DFT results

## Hf₂CS [R-3m]
SevenNet-l3i5 (machine-learned potential) results
lowest optical-branch frequency at the BZ center (negative for an imaginary mode): 97.57 cm⁻¹

## TaAl₂ [Cmcm]
r2SCAN meta-GGA results
E_f: -0.29 eV/atom

## K₂Al₂Se₃Te [C2], in the unit cell of Ag₂Al₂Se₃Te
HSE06 hybrid DFT results
computed direct band gap: 3.592 eV

## Mo₃TiV₂C₆ [P3m1]
optPBE-vdW results
D(E) averaged from about 0.4 eV below to about 0.4 eV above E_F: 0.568 states/eV per atom

## NbRuPtPd [Pmmm]
HSE06 hybrid DFT results
remark: doubtful: differences from other cells or methods may come from unequal k-meshes, smearings or other settings; without LO-TO splitting
maximum zone-center phonon frequency (no LO-TO splitting): 221 cm⁻¹

## KSnF3 [P21/m]
HSE06+BSE results
binding energy of the first direct exciton: 1.276 eV
lowest dipole-allowed exciton energy: 3.365 eV
n_BSE(589 nm): 1.954

## PdAg₅ [P2/m]
MS1 results
D(E) averaged from about 0.4 eV below to about 0.4 eV above E_F: 0.268 states/eV per atom

## Ti₃Ir₂In₃ [P-62m]
r2SCAN meta-GGA results
unit-cell edge length a: 7.338 angstrom
cell length c: 3.029 angstrom
calculated density: 10.26 g/cc
mean nearest-neighbor separation: 2.748 angstrom

## MgLaNi₂As₂ [P-3m1]
DFT (PBEsol) results
lowest optical-branch frequency at the BZ center (negative for an imaginary mode): 102.3 cm⁻¹
phonon resistivity ρ_ph perpendicular to c at room temperature: 38.41 μΩ·cm
c-axis electron-phonon resistivity at room temperature: 30.88 μΩ·cm
λ: 0.381
average distance an electron travels between collisions at room temperature: 5.024 nm

## NaCuAl₂O₄ [R-3m], (2+2) SL
SevenNet-0 (machine-learned potential) results
E_f: -2.20 eV/atom

## MgHfZnGa [Pmmm], (010) biaxial strain, ε = +1.5%
DFT (PBEsol) results
D(E) averaged from about 0.2 eV below to about 0.2 eV above E_F: 0.339 states/eV per atom
average band velocity magnitude at E_F: 6.225 10⁵ m/s
E_strain: 4.260 meV per atom
⟨σ_∥⟩ (tension positive): 2.595 GPa

## Ca₆S₅Se [C2/m], -2% [100] uniaxial strain
LAK results
computed E_g: 2.90 eV

## Zr₂Te [P6₃/mmc], in the unit cell of Zr₂Se
HSE06 hybrid DFT results
computed E_g: 0.00 eV

## MgCu₂SnTeSe₃ [Cm]
r2SCAN meta-GGA results
average Te-site bond length (4 nearest neighbors): 2.669 angstrom

## L21 ZrPd₂Al, (001) biaxial strain, ε = +3%
r2SCAN meta-GGA results
calculated density: 8.165 g/cc
mean nearest-neighbor separation: 2.799 angstrom
minimum distance from Pd to its nearest neighbors: 2.799 angstrom
maximum distance from Pd to its first-shell neighbors: 2.799 angstrom
strain perpendicular to the (001) plane: -4.200 %

## tungsten mononitride [P6₃/mmc]
r2SCAN meta-GGA results
calculated density: 16.35 g/cc
mean nearest-neighbor separation: 2.183 angstrom
unit-cell edge length a: 2.833 angstrom
cell length c: 5.784 angstrom
closest interatomic contact involving tungsten: 2.183 angstrom
experiment: WN (hexagonal, P-6m2): density = 15940 kg/m³

## CaCd₂Zn₂Te₅ [R3m]
r2SCAN meta-GGA results
cell volume per atom: 34.0 Å³ per atom

## K₂InGaS₄ [I-4]
HSE06 hybrid DFT results
electron band mass: 0.35 m₀

## Ga3Al2Bi5 [C2]
r2SCAN+D4 results
computed E_g: 0.00 eV

## ordered Cs₀.₅Rb₀.₅Te [Pmc2₁], (001) biaxial strain, ε = -2%
DFT-LDA results
cell volume per atom: 38.0 Å³ per atom

## Y2RuNiZn [Imm2], +1% biaxial strain in the (001) plane
mBEEF results
D(E) averaged from about 0.2 eV below to about 0.2 eV above E_F: 0.648 states/eV per atom

## PdAgC₂ [P6₃/mmc]
DFT-LDA results
E_f: 1.70 eV/atom

## RbNaCa₂P₂ [P4mm]
r2SCAN+D4 results
hole effective mass m_h* harmonically averaged over directions: 0.815 m₀

## SrLa2Hg3 [P4/mmm]
DFT (PBEsol) results
computed E_g: 0.00 eV